DFT results

r²SCAN gives the Ca-Tl-In compound CaTl2In (P4/mmm) a theoretical bandgap energy of 0.00 eV.